Calculated properties

C2H6Cd [P21/c] (at 2 GPa) was studied in HSE06+D3, where its longest distance from Cd to its first shell of neighbours equals 2.129 Å and its change in volume equals -15.46 %.
Within HSE, Cd3CaO4 [#65] ((001) in-plane biaxial strain of +1%) is found to have a longest distance from Cd to its first shell of neighbours of 2.390 Å and a strain normal to the (001) plane of -0.849 %.
Na2CdBr4 [Cmmm] was studied in HSE, where its longest distance from Cd to its first shell of neighbours equals 2.819 Å.
Within r²SCAN, Pd10CdGaAs2 [#47] ((100) in-plane biaxial strain of -0.5%) is found to have a longest distance from Cd to its first shell of neighbours of 2.887 Å and a strain normal to the (100) plane of 0.624 %.
Within GGA-PBEsol, H2CdF4 [#12] (at 7.5 GPa) is found to have a longest distance from Cd to its first shell of neighbours of 2.299 Å and a change in volume of -13.23 %.
Cd3HgTe4 [#42] was studied in HSE, where its longest distance from Cd to its first shell of neighbours equals 2.842 Å.
Au4Ag2Cd3 [#12] ((010) in-plane biaxial strain of -1.6%) was studied in r²SCAN, where its longest distance from Cd to its first shell of neighbours equals 3.095 Å and its strain normal to the (010) plane equals 2.445 %.
La2Cd2Ge [#63] was studied in r²SCAN, where its longest distance from Cd to its first shell of neighbours equals 2.779 Å.
Cu4ZnCdAl2Te8 [#38] ((001) in-plane biaxial strain of +1%) was studied in r²SCAN, where its longest distance from Cd to its first shell of neighbours equals 2.801 Å and its strain normal to the (001) plane equals -1.403 %.
Within HSE, Cs2Cu2Cd2Se3S [#8] (+2.25% uniaxial deformation along [100]) is found to have a longest distance from Cd to its first shell of neighbours of 2.707 Å and a mean transverse strain of -0.594 %.
Ag10AlCd [#12] ((010) in-plane biaxial strain of -2.25%) was studied in r²SCAN, where its longest distance from Cd to its first shell of neighbours equals 3.042 Å and its strain normal to the (010) plane equals 2.779 %.
Within HSE, Cu2ZnCdGa2S6 [#1] ((001) in-plane biaxial strain of -2.4%) is found to have a longest distance from Cd to its first shell of neighbours of 2.558 Å and a strain normal to the (001) plane of 1.655 %.
MgCd3O4 [Pmmm] was studied in HSE, where its longest distance from Cd to its first shell of neighbours equals 2.430 Å.
Cd5S3Te2 [Imm2] (-0.75% biaxial strain in the (010) plane) was studied in HSE, where its longest distance from Cd to its first shell of neighbours equals 2.828 Å and its strain normal to the (010) plane equals 0.690 %.
MgCd2Te3 [#9] (+0.5% uniaxial deformation along [010]) was studied in HSE, where its longest distance from Cd to its first shell of neighbours equals 2.847 Å and its mean transverse strain equals -0.169 %.